DFT results

Crystal & Symmetry & Theory & Mean atomic volume [Å^3/atom] \\
\hline
Rh2FeMg & P4/mmm & DFT-r2SCAN & 13.9 \\